| Crystal | Space group | Case | Theory | Remark | Result |
|---|---|---|---|---|---|
| amorphous 2:1:2 indium-gallium-zinc oxide | - | O atom (bonded to 3 In and 1 Zn; to 2 In and 1 Zn without the defect; 2.72 Å from the defect) at an O vacancy (charge +2; the missing O was bonded to 3 In; nearest metals In at 2.3 Å, In at 2.4 Å, In at 2.5 Å, Zn at 3.2 Å and In at 3.4 Å) | r2SCAN meta-GGA | not checked against measurements; a learned potential made the glass; includes a lasting rearrangement of the glass; without the cell's charged background, about 0.2 eV higher per unit of positive charge; with the core hole its sign may differ | initial-state O 1s binding-energy shift (relative to its element's mean in the defect-free film) -0.08 eV; initial-state O 1s binding-energy shift (relative to the same atom without the defect) 0.22 eV |
| zinc-blende GaAs | F-43m | Se on As's site next to interstitial H, charge +1, spin 1/2, about C3v symmetry, nucleus: H with 1 Ga at 1.69 Å and 1 Se at 1.76 Å, part of the defect, 1.76 Å from the atom with the most spin | PBEsol on HSE06 geometries | this charge is never the stable one | isotropic ¹H hyperfine coupling a 194 MHz; axial ¹H hyperfine coupling b (A∥ = a + 2b) 12.7 MHz; net spin on the atom (in its Voronoi cell) 0.202 electrons |
| first transition state in the aqueous cleavage of the Sn-O bond of Sn(CH3)(OH)2-OSn(OH)2CH3 (a cluster model of a tin-oxo resist) by Cl⁻ | - | 3 further explicit waters, etchant at 1 mol/L, a path on which the metal first binds the new group; at this point: Sn-Cl forms | ωB97M-V/SMD//B3LYP-D4 | - | Sn-O Wiberg bond order (bond to the leaving group) 0.54; Sn-Cl Wiberg bond order (forming bond) 0.13 |
| SiMe3(NMe2) adsorbed on AlN(10-10), with one OH on each top Al and one H on each top N | - | coverage 1.08 per nm², intact | r2SCAN+rVV10 | the surface is metastable, as it has a lower form | net Bader charge on the adsorbate 0.04 e; vacuum level shift on adsorption -0.44 eV |
| amorphous ternary oxide containing indium and gallium in a mole ratio of 1 to 5 | - | O atom (bonded to 1 In and 2 Ga at 1.81 to 2.12 Å), quenched, defect-free, sample ID 8 | HSE06 on r2SCAN geometries | such values missed their lab check; a learned potential made the glass | quadrupole coupling C_Q of ¹⁷O 5.62 MHz |
| amorphous In2O3 | - | O atom (bonded to 3 In; 2.98 Å from the defect) at an O vacancy with one H 3.8 Å away (charge -1; as H on metal; the missing O was bonded to 3 In; the metals nearest to the vacant site are In at 1.8 Å, In at 1.9 Å, In at 2.2 Å, In at 3.5 Å and In at 3.5 Å) | r2SCAN meta-GGA | not checked against measurements; a learned potential made the glass; it may ionize in a larger cell; metals trap two of the electrons, and in HSE06 such forms are almost never as stable as charge +1; without the cell's charged background, about 0.2 eV higher per unit of positive charge; with the core hole its sign may differ | initial-state O 1s binding-energy shift (relative to its element's mean in the defect-free film) -0.37 eV; initial-state O 1s binding-energy shift (relative to the same atom without the defect) -0.27 eV |
| amorphous In-Zn oxide (In:Zn = 5:1) | - | In atom (bonded to 6 O; 3.73 Å from the defect) at an O vacancy holding two H (charge 0; as two H on metals; the missing O was bonded to 3 In; nearest metals In at 1.8 Å, In at 2.3 Å, In at 2.4 Å, In at 3.1 Å and In at 3.3 Å) | HSE06 on r2SCAN geometries | such values missed their lab check, which had only other elements; a learned potential made the glass | quadrupole coupling C_Q of ¹¹⁵In 141 MHz |
| the reaction CH3OH* → CH2OH* + H* on Ru(0001) precovered with 1.9 chd per nm² | - | 1.59 nm² cell, chd: 1,3-cyclohexadiene | RPBE//rev-vdW-DF2 | the reactant is unbound in this method, so this means little | activation barrier from the adsorbed reactant 1.01 eV |
| clean InAs(110) | - | etch step HCl(g) → Cl (on 1 In) + H (on 1 As) (HCl splitting its H-Cl bond, starting over In and As), in-plane cell area of 1.57 nm² | r2SCAN+rVV10 | its k-points omit Γ, so the gap may be too wide | highest occupied level of the slab (before the step, relative to vacuum) -5.40 eV; lowest unoccupied level of the slab (before the step, relative to vacuum) -3.72 eV |
| bare monoclinic HfO2(-111) slab | - | one impact of a neutral 35 eV Ar atom, perpendicular incidence, aimed 0.1 Å off the highest Hf atom, path 1.69 Å from O (at the top) and 0.10 Å from Hf (0.9 Å below the top), substrate at 0 K | r2SCAN molecular dynamics | the total energy wasn't well conserved; one trajectory, not a mean | kinetic energy of the atoms that stay (at the run's end, after 590 fs) 5.18 eV; gain in potential energy (at the run's end, after 590 fs) 6.12 eV; energy carried off by the damping that stands for the surrounding solid (at the run's end, after 590 fs) 9.27 eV |
| gas-phase dissociation Zr(GeH3)(NMe2)3 → Zr(NMe2)3 + GeH3 | - | - | PBE0-D3(BJ)//ωB97X-D3(BJ) | not checked against measurements | bond dissociation energy at 0 K 2.88 eV |
| amorphous 1:4:1 indium-gallium-zinc oxide | - | O atom (bonded to 2 Ga and 1 Zn; 2.02 Å from the defect) at an O vacancy (charge 0; the missing O was bonded to 1 In, 1 Ga and 1 Zn; nearest metals Ga at 1.5 Å, In at 1.8 Å, Zn at 2.5 Å, Ga at 3.3 Å and Ga at 3.5 Å) | LAK on r2SCAN geometries | such values missed their lab check; a learned potential made the glass | quadrupole coupling C_Q of ¹⁷O 5.30 MHz |
| nitrided SiO2 on Si0.75Ge0.25(110) strained to Si | - | O atom (bonded to 2 Si at 1.61 to 1.68 Å with an angle of 148°; 3.4 Å from the defect's centre; 0.5 Å into the amorphous SiO2 from the interface) at a Si dangling bond (backed by two Si and one Ge) (charge -1; 0.6 Å into the Si0.75Ge0.25 from the interface) in a stack | PBEsol ΔSCF on HSE06 geometries | atoms' shifts narrowly missed their lab check; one small model of the interface | core-level O 1s binding-energy shift (relative to the same atom without the defect) -0.46 eV; initial-state part of the O 1s shift (relative to the same atom without the defect) -0.46 eV; final-state (screening) part of the O 1s shift (relative to the same atom without the defect) 0.00 eV |
| non-polar orthorhombic (Pbcn) HfO2 with Al on 9.38% of the cation sites and V on 9.38% of the cation sites | - | stress-free, one quasi-random Hf26Al3V3O64 cell | r2SCAN+rVV10 | - | effective coordination number of Al 5.3; mean bond length of Al 1.920 Å; effective coordination number of Hf 5.7; mean bond length of Hf 2.070 Å; effective coordination number of V 4.6; mean bond length of V 1.827 Å |
| Si(110) with a single fluorine atom chemisorbed on each first-layer silicon atom | - | etch step (*Si)(*SiF)2SiF + F2(g) → (*SiF)2SiF2 + *SiF (F2 breaking the Si-Si back bond), in-plane cell area of 1.25 nm² | HSE06-D3(BJ)//r2SCAN+rVV10 | its k-points omit Γ, so the gap may be too wide | calculated gap of the thin slab with its surface states (before the step) 2.43 eV; highest occupied level of the slab (before the step, relative to vacuum) -7.38 eV; lowest unoccupied level of the slab (before the step, relative to vacuum) -4.95 eV; calculated gap of the thin slab with its surface states (after the step, with any gaseous product gone) 2.47 eV; highest occupied level of the slab (after the step, with any gaseous product gone, relative to vacuum) -7.46 eV; lowest unoccupied level of the slab (after the step, with any gaseous product gone, relative to vacuum) -5.00 eV |
| organosilicate glass (SiCOH) with one methyl group to three Si (modelled as Si30C10O55H30) | - | reaction Si-O + HBr → Si-Br + H-O of one molecule with one Si-O bond, at one 1.62 Å bond picked for a low transition state, with the attacked Si bonded to 4 O, and the leaving O to 2 Si at an angle of 122° to the bond, in the product | r2SCAN+rVV10 | the glass is a bond-switching model; the attacked bond doesn't fully break | Bader charge of the attacked Si 3.13 e; Bader charge of the leaving O -1.48 e; Bader charge of the molecule's Br -0.67 e; Bader charge of the transferred H 0.65 e |
| cubic Mo (molybdenum) | No. 229 | unsupported (111) film with a thickness of 1.18 nm, made, 13 atomic layers thick, top surface covered by an ordered fluorine overlayer at 5.8 atoms nm⁻², T = 300 K, current ∥ [10-1] | RPBE on rescaled r2SCAN geometries | not checked against measurements | ballistic conductance per width 6.35 G₀/nm; ballistic conductance per cross-sectional area 0.413 ×10¹⁵ S/m²; ratio to the bulk's ballistic conductance per area 0.354; ratio to the bulk's conductivity (at the same constant relaxation time) 0.105; ratio to the clean film's ballistic conductance (along the same crystal direction) 0.818 |
| pristine β-Si3N4(0001) | - | surface N atom (bonded to 2 Si, and to Ga of the adsorbate; 0.3 Å below the adsorbate-free surface's top heavy atom; one of 3 alike) beside reacted GaEt3 (split into C2H5Ga (on N) and 2 × C2H5 (on Si)), adsorbate coverage of 0.67 per nm² | r2SCAN ΔSCF on r2SCAN+rVV10 geometries | its lab check passed, but had no case like this; the surface is metastable, as it has a lower form; other products may be lower | core-level N 1s binding energy (from the vacuum level of the adsorbate-free surface, calibrated to one measured line) 402.23 eV; core-level N 1s binding-energy shift (relative to the substrate's own line) -0.40 eV; initial-state part of the N 1s shift (relative to the substrate's own line) -0.12 eV; final-state (screening) part of the N 1s shift (relative to the substrate's own line) -0.28 eV |
| HfN | Fm-3m | in shear on (111) along [11-2], other stresses relaxed | r2SCAN meta-GGA | past the first instability in r2SCAN | true shear stress (at 28% shear strain) 39.2 GPa; true shear stress (at 31.5% shear strain) 40.5 GPa; true shear stress (at 35% shear strain) 41.7 GPa; true shear stress (at 38.5% shear strain) 42.2 GPa; true shear stress (at 42% shear strain) 42.5 GPa; true shear stress (at 45.5% shear strain) 42.7 GPa |
| hexagonal La2O3 | P-3m1 | Co on La's site, net spin 6 μB at charge +2 and 5 μB at charge +1 | r2SCAN meta-GGA | the same atoms are lower as another defect; the spin is unsure; one charge would lose its carrier to a band | mass-weighted displacement ΔQ between the charge states (+2/+1) 3.16 amu^½ Å; largest displacement of an atom between the charge states (+2/+1) 0.18 Å |
| NH3 + F → NH2 + HF reaction with all species adsorbed on Si/Ti-terminated Ti5Si3(0001) | - | - | harmonic transition-state theory on RPBE//rev-vdW-DF2 | the program warned about an electronic state | log10 of the forward rate constant in s⁻¹ (200 °C, per site at unit coverages) -7.9; log10 of the forward rate constant in s⁻¹ (300 °C, per site at unit coverages) -4.1; log10 of the forward rate constant in s⁻¹ (400 °C, per site at unit coverages) -1.4; log10 of the backward rate constant in s⁻¹ (300 °C, per site at unit coverages) 9.5 |
| GaP (gallium monophosphide) | - | interstitial Mn (Mn_i), in the lowest-lying minimum on its diffusion path | GGA-PBEsol | not checked against measurements | isotropic principal value of the elastic dipole (positive if it expands the crystal) (charge +2, Fermi level at the valence band top) 7.3 eV |
| amorphous ternary oxide containing gallium and zinc in a mole ratio of 1 to 2 | - | Zn atom (bonded to 4 O; to 5 O without the defect; 2.70 Å from the defect) at interstitial H (charge -1; as H on metal; nearest metals Zn at 1.7 Å, Zn at 1.8 Å, Zn at 2.7 Å, Zn at 3.0 Å and Zn at 3.3 Å) | HSE06 on r2SCAN geometries | such values missed their lab check; a learned potential made the glass; usually not the lowest form at this charge; includes a lasting rearrangement of the glass | quadrupole coupling C_Q of ⁶⁷Zn 31.3 MHz |
| SiO2 on Si(001) under 1.5% biaxial tension | - | O atom (bonded to 2 Si at 1.64 to 1.66 Å with an angle of 143°; 1.1 Å from the defect's centre; 2.2 Å into the Si from the interface) at a Si vacancy (charge +2; 2.1 Å into the Si from the interface) in a stack | HSE06 ΔSCF | atoms' shifts narrowly missed their lab check; one small model of the interface; atoms move off their sites | core-level O 1s binding-energy shift (relative to the same atom without the defect) 0.65 eV |